Simulation summary

With HSE06 on r2SCAN geometries, we obtain for a Ga atom (neighbours O at 1.83, 1.84 and 1.87 Å; H at 1.62 Å; nearest metal Ga at 3.08 Å; 1.62 Å from the defect) at interstitial H (charge -1; as H on metal; nearest metals Ga at 1.6 Å, In at 2.0 Å, In at 3.3 Å, Ga at 3.4 Å and Ga at 3.5 Å) in amorphous In-Ga-O with In:Ga = 1:5 (remark: such values missed their lab check; a learned potential made the glass; usually not the lowest form at this charge; the sign means little, as η is near 1) a nuclear quadrupole coupling constant C_Q of ⁷¹Ga of 9.2 MHz and a ηQ of 0.95. Calculations on a Ga atom (with a share of the trapped electrons; neighbours O at 1.95, 1.97, 2.09 and 2.24 Å; nearest metal Zn at 2.34 Å; 3.68 Å from the defect) at interstitial H (charge -1; as a hydroxyl; nearest metals Zn at 2.5 Å, Ga at 2.5 Å, Zn at 2.6 Å, Ga at 2.8 Å and Ga at 3.0 Å) in amorphous Ga-Zn-O with Ga:Zn = 5:1 with LAK on r2SCAN geometries (remark: such values missed their lab check; a learned potential made the glass; metals trap two of the electrons) yield a nuclear quadrupole coupling constant C_Q of ⁷¹Ga of -30.0 MHz and a ηQ of 0.27. Calculations on a Ga atom (bonded to 4 O; 3.02 Å from the defect) at an O vacancy (charge +2; the missing O was bonded to 3 Ga; nearest metals Ga at 2.1 Å, Ga at 2.2 Å, Ga at 3.0 Å, Ga at 3.1 Å and Ga at 3.3 Å) in amorphous Ga2O3 with LAK on r2SCAN geometries (remark: such values missed their lab check; a learned potential made the glass) yield a nuclear quadrupole coupling constant C_Q of ⁷¹Ga of -18.7 MHz. Calculations on a Ga atom (bonded to 5 O; 3.58 Å from the defect) at an O vacancy holding two H (charge 0; as two H on metals; the missing O was bonded to 1 In, 1 Ga and 1 Zn; nearest metals Ga at 1.7 Å, Zn at 2.1 Å, In at 2.3 Å, Ga at 3.3 Å and Ga at 3.7 Å) in a-InGaZnO (In:Ga:Zn = 1:4:1) with HSE06 on r2SCAN geometries (remark: such values missed their lab check; a learned potential made the glass) yield a nuclear quadrupole coupling constant C_Q of ⁷¹Ga of 15.3 MHz.